{"compound": "In", "space_group": "R-3m", "method": "rev-vdW-DF2", "electronic DOS in a window of about ±0.2 eV centered on the Fermi energy [states/eV per atom]": 0.492, "Fermi-surface average of v_F [10⁵ m/s]": 11.48}
{"compound": "tetragonal Ba3Tb2O5Cl2", "space_group": "I4/mmm", "system": "(110) in-plane biaxial strain of +1.2%", "method": "HSE06", "net magnetization [μB/atom]": 1.00}
{"compound": "monoclinic Pb3Sn2MgS6", "space_group": "C2/m", "method": "PBEsol", "Voigt–Reuss–Hill shear modulus [GPa]": 29.27, "Young's modulus (Voigt–Reuss–Hill average) [GPa]": 75.33, "Poisson's ratio ν_H in the Hill approximation": 0.287, "aggregate compressional wave velocity V_P [km s⁻¹]": 3.953, "polycrystalline transverse sound velocity [km s⁻¹]": 2.161, "Debye characteristic temperature from elastic data [K]": 249.6}
{"compound": "orthorhombic PbCu2TiS4", "space_group": "I222", "system": "P = 3 GPa", "method": "evGW@r²SCAN", "calculated band gap [eV]": 0.75}
{"compound": "Cd2BiPO6", "space_group": "Cmc21", "method": "SevenNet-0+D3(BJ) (machine-learned potential)", "volume [Å³ per atom]": 13.6}
{"compound": "monoclinic TlTaO4", "space_group": "P2/c", "method": "SevenNet-l3i5+D3(BJ) (machine-learned potential)", "compression modulus [GPa]": 144}
{"compound": "cubic Lu3InC", "space_group": "Pm-3m", "system": "(110) in-plane biaxial strain of -0.8%", "method": "LAK", "calculated band gap [eV]": 0.00}
{"compound": "SnO2", "system": "two-dimensional crystal", "method": "optB88-vdW", "electron affinity (EA) [eV]": 6.52}
{"compound": "RbKC2", "space_group": "Cc", "method": "PBEsol", "remark": "doubtful", "m_h* (harmonic average over directions) [m_0]": 4.921}
{"compound": "MnPt14Sn", "space_group": "P4/mmm", "method": "PBEsol", "electronic DOS in a window of about ±0.4 eV centered on the Fermi energy [states/eV per atom]": 1.095, "near-E_F spin polarization [%]": 5.63, "highest spin magnetic moment among all atomic sites [Bohr magnetons]": 3.752}
{"compound": "orthorhombic Ta12RhAuSb2", "space_group": "Pmm2", "system": "(001) in-plane biaxial strain of +1.6%", "method": "r2SCAN", "electronic DOS in a window of about ±0.4 eV centered on the Fermi energy [states/eV per atom]": 0.778, "strain energy per atom [meV per atom]": 12.35, "mean biaxial stress (tension positive) [GPa]": 6.672}
{"compound": "MgMnRu4Ga2", "space_group": "P4/mmm", "method": "PET-OMat-S (machine-learned potential)", "Voigt–Reuss–Hill shear modulus [GPa]": 84.87, "Young's modulus (Voigt–Reuss–Hill average) [GPa]": 221.1, "C11 [GPa]": 326.5, "C12 [GPa]": 92.79, "C13 [GPa]": 149.2, "C33 [GPa]": 245.3}
{"compound": "trigonal SrNb2O6", "space_group": "P-31m", "system": "P = 7.5 GPa", "method": "PBEsol", "remark": "doubtful", "m_h* (harmonic average over directions) [m_0]": 1.070}
{"compound": "monoclinic InNbP2O8", "space_group": "C2/m", "method": "r2SCAN", "ΔE_f [eV per atom]": -2.41}
{"compound": "monoclinic ordered GaSb0.25As0.75", "space_group": "Cm", "method": "r2SCAN", "ΔE_f [eV per atom]": -0.36}
{"compound": "ordered Sn0.5Ge0.5Se2", "system": "two-dimensional crystal", "method": "HSE06", "calculated minimum direct band gap [eV]": 1.080}
{"compound": "hexagonal WSe2", "space_group": "P-6m2", "system": "(0001) in-plane biaxial strain of -3%", "observed": "unstrained WSe2 (2H, P63/mmc): density = 9.4 g/cm³", "method": "HSE06+D3", "cell length a [angstrom]": 3.168, "cell length c [angstrom]": 20.50, "density [g/cm³]": 9.554, "mean nearest-neighbor separation [angstrom]": 2.497, "shortest W–X distance (X in the first shell) [angstrom]": 2.497, "d_max from W to its first coordination shell [angstrom]": 2.497}
{"compound": "monoclinic Sn6H14O5", "space_group": "C2", "system": "P = 3 GPa", "method": "HISS", "calculated band gap [eV]": 2.47}
{"compound": "triclinic C16H22Br6F2As2Sn", "space_group": "P-1", "method": "LDA", "ΔE_f [eV per atom]": -0.28}
{"compound": "cubic RhPtNiGa", "space_group": "F-43m", "method": "PBEsol", "electronic DOS in a window of about ±0.2 eV centered on the Fermi energy [states/eV per atom]": 1.142, "Fermi-surface average of v_F [10⁵ m/s]": 1.943, "near-E_F spin polarization [%]": -63.15, "highest spin magnetic moment among all atomic sites [Bohr magnetons]": 0.568, "magnetocrystalline anisotropy K per atom (K > 0 for an easy axis) [meV per atom]": 0.000, "magneto-crystalline anisotropy energy (MAE) per volume (positive values favour an easy axis) [MJ/m³]": 0.000}
{"compound": "monoclinic Ni2AgS4", "space_group": "P2/m", "method": "PBEsol", "electronic DOS in a window of about ±0.4 eV centered on the Fermi energy [states/eV per atom]": 0.402}
{"compound": "monoclinic AgSeO3", "space_group": "P21/m", "method": "SevenNet-0 (machine-learned potential)", "Voigt–Reuss–Hill shear modulus [GPa]": 20.36, "Young's modulus (Voigt–Reuss–Hill average) [GPa]": 52.99, "Poisson's ratio ν_H in the Hill approximation": 0.301, "aggregate compressional wave velocity V_P [km s⁻¹]": 3.501, "polycrystalline transverse sound velocity [km s⁻¹]": 1.868, "Debye characteristic temperature from elastic data [K]": 261.8}
{"compound": "rhombohedral CdZn6Se7", "space_group": "R3m", "system": "(0001) in-plane biaxial strain of +0.75%", "method": "HSE06", "electron band mass [m_0]": 0.13}
{"compound": "cubic MoNi7", "space_group": "Fm-3m", "system": "(001) in-plane biaxial strain of -4.5%", "method": "MACE-MPA-0 (machine-learned potential)", "strain energy per atom [meV per atom]": 46.07, "mean biaxial stress (tension positive) [GPa]": -16.08}